When GeO4Si(001) surface (P2_1, No. 4) (film thickness 7.0 Å) is calculated with GGA-PBEsol, the IP is 8.05 eV.
We ran LDA on HfZrO4 (Pban) (remark: doubtful: it includes the strain energy of another functional's geometry) and found that its formation enthalpy is -3.84 eV atom⁻¹.
We ran MACE-MPA-0 (machine-learned potential) on Ga2NiPt(110) surface (P4/mmm, No. 123) (film thickness 4.2 Å) and found that its specific surface energy is 0.70 J m-2.
When CN2Ta3(010) surface (Amm2, No. 38) (film thickness 13.5 Å) is calculated with GGA-PBEsol, the specific surface energy is 3.83 J m-2.